Simulation summary

Task: estimate the HSE06 result for the (010) surface of Rb2CdZn2S4 (C2/m) (3.9 Å film).
Answer: computed smallest direct gap 3.624 eV

Task: estimate the r²SCAN result for Sr₃Si₂As₄ (C2/c).
Answer: formation energy -1.01 eV per atom

Q: What does HSE06 give for gold substituting for silver (site 4 of 5) in Al₇Ag₅ (Pm) (1 of 10 replaced)?
A: The density of states within about 0.4 eV of the Fermi level is 0.271 states/eV per atom.

Q: What does BEEF-vdW give for tin substituting for silicon (site 4 of 5) in Ge₂Si₅C (Cm) (1 of 30 replaced)?
A: The density of states within about 0.4 eV of the Fermi level is 0.070 states/eV per atom.

Task: estimate the vdW-DF-cx result for a (100)-oriented film of Ni₂Ca₂Ge (≈9-Å-thick layer with the outermost Ca substituted by Ba, indices in the ordered crystal's lattice basis).
Answer: density of states within about 0.2 eV of the Fermi level 0.653 states/eV per atom

Q: What does PET-OMat-S (machine-learned potential) give for the (100) surface of TaV4Ga3 (Immm) (8.5 Å film)?
A: The surface energy is 1.98 J/m².

Q: What does r²SCAN give for the SnTi₅ (100) surface (Cmmm) (4.0 Å slab)?
A: The density of states within about 0.2 eV of the Fermi level is 1.240 states/eV per atom.

Q: What does HSE06 give for Lu substituting for La in orthorhombic LaYO3 (Pnma) (1 in 8)?
A: The computed widest gap near the Fermi level is 6.309 eV and the computed gap between filled and empty levels is 6.309 eV.

Q: What does PET-OMat-S (machine-learned potential) give for Ga₄NiCa (Pmma)?
A: The shear modulus (Hill average) is 33.47 GPa, the Young's modulus (Hill average) is 85.02 GPa, the Poisson's ratio (Hill average) is 0.270, the longitudinal speed of sound in a polycrystal is 4.269 km/s, the transverse speed of sound in a polycrystal is 2.396 km/s and the elastic Debye temperature is 303.3 K.

Q: What does PBEsol give for Co₆Ru (R3̄)?
A: The elastic constant C13 is 103.8 GPa, the elastic constant C33 is 467.9 GPa, the elastic constant C44 is 107.2 GPa, the largest spin moment on one atom is 1.359 μB, the Poisson's ratio (Hill average) is 0.264 and the longitudinal speed of sound in a polycrystal is 6.199 km/s.

Task: estimate the PBEsol result for KLi2LaI6 (R3).
Answer: formation energy -1.54 eV per atom

Task: estimate the PBEsol result for BiTlNaRb (R3m).
Answer: elastic Debye temperature 115.0 K